Calculated properties

PbSiGe₂ (P3m1, trigonal), -0.75% uniaxial strain along [0001]; r²SCAN; density of electronic states g(E) within roughly 0.2 eV on either side of the Fermi level: 0.094 states/eV per atom; strain energy per atom: 0.530 meV atom⁻¹; uniaxial normal stress (compression negative): -0.870 GPa
ZnGeN₂ (P6̄m2, hexagonal); r²SCAN; density of electronic states g(E) within roughly 0.2 eV on either side of the Fermi level: 0.335 states/eV per atom; ⟨v_F⟩: 3.368 10⁵ m/s
CuGeO₂ (P4/nmm, tetragonal); rSCAN; density of electronic states g(E) within roughly 0.2 eV on either side of the Fermi level: 0.256 states/eV per atom
ScVSe₂Te₂ (P6̄m2, hexagonal); rVV10; density of electronic states g(E) within roughly 0.2 eV on either side of the Fermi level: 0.649 states/eV per atom; spin polarization near E_F: -3.27 %; highest spin moment of any atom: 1.001 μ_B
IrPtO₄ (Cmmm, orthorhombic); WC; density of electronic states g(E) within roughly 0.2 eV on either side of the Fermi level: 0.657 states/eV per atom
δ-NbN; rev-vdW-DF2; density of electronic states g(E) within roughly 0.2 eV on either side of the Fermi level: 0.490 states/eV per atom; ⟨v_F⟩: 8.361 10⁵ m/s
AlIn₃N₂As₂ (Pm, monoclinic), -2.25% uniaxial strain along [100], other dimensions held; GGA-PBEsol; density of electronic states g(E) within roughly 0.2 eV on either side of the Fermi level: 0.117 states/eV per atom; strain energy per atom: 3.104 meV atom⁻¹; uniaxial normal stress (compression negative): -2.265 GPa
LiHfZr2 (Pmm2); GGA-PBEsol; density of electronic states g(E) within roughly 0.2 eV on either side of the Fermi level: 1.230 states/eV per atom; ⟨v_F⟩: 2.442 10⁵ m/s